Au₃Pt in Pmmm by r2SCAN-L => density of electronic states g(E) within roughly 0.2 eV on either side of the Fermi level 0.361 states/eV per atom, average Fermi velocity 7.766 10⁵ m/s
InB4N2As3 in R3m by DFT (PBEsol) => density of electronic states g(E) within roughly 0.2 eV on either side of the Fermi level 0.135 states/eV per atom
GaOsTl in I4mm by AM05 => density of electronic states g(E) within roughly 0.2 eV on either side of the Fermi level 0.240 states/eV per atom, average Fermi velocity 4.805 10⁵ m/s
Cu₃Li in Pm-3m, [110]–[001] shear strain: +2.4% by WC => density of electronic states g(E) within roughly 0.2 eV on either side of the Fermi level 0.345 states/eV per atom
MoAs in P-6m2 by DFT (PBEsol) => density of electronic states g(E) within roughly 0.2 eV on either side of the Fermi level 0.450 states/eV per atom, average Fermi velocity 5.526 10⁵ m/s, direction-averaged Drude plasma frequency 5.038 eV, free-carrier plasma energy in the ab plane 4.776 eV, c-axis unscreened plasma energy 5.525 eV, product of resistivity and electron mean free path, averaged over directions 12.25 10⁻¹⁶ Ω m²
TiReSSe3 in P3m1 by r2SCAN+D3(BJ)+SOC => density of electronic states g(E) within roughly 0.2 eV on either side of the Fermi level 0.522 states/eV per atom, largest atomic spin magnetic moment 0.573 Bohr magnetons, largest magnitude of the atomic orbital moment μ_L 0.142 Bohr magnetons
AlCuNiTi in F-43m by MS-B86bl => density of electronic states g(E) within roughly 0.2 eV on either side of the Fermi level 0.505 states/eV per atom, average Fermi velocity 3.380 10⁵ m/s
Cu2Sb in Fm-3m, on the lattice of Rh2Sb by DFT (PBEsol) => density of electronic states g(E) within roughly 0.2 eV on either side of the Fermi level 0.358 states/eV per atom, average Fermi velocity 9.387 10⁵ m/s
Al₄CuMo₃ in P4/mmm by AM05 => density of electronic states g(E) within roughly 0.2 eV on either side of the Fermi level 0.633 states/eV per atom
As₂CdIn in P2/m by DFT (PBEsol) => density of electronic states g(E) within roughly 0.2 eV on either side of the Fermi level 0.408 states/eV per atom, average Fermi velocity 7.355 10⁵ m/s, direction-averaged Drude plasma frequency 6.163 eV, product of resistivity and electron mean free path, averaged over directions 12.77 10⁻¹⁶ Ω m²
AlMg₄ in I4/m by DFT-LDA => density of electronic states g(E) within roughly 0.2 eV on either side of the Fermi level 0.406 states/eV per atom
AgAuCa₂ in P4/mmm by HSE06 hybrid DFT => density of electronic states g(E) within roughly 0.2 eV on either side of the Fermi level 0.703 states/eV per atom, average Fermi velocity 5.942 10⁵ m/s